monoclinic ZrO2, aluminum dopant on a zirconium site, charge -1 | HSE06 | Al–O stretching force constant for the 3rd nearest O atom 0.8 eV/Å²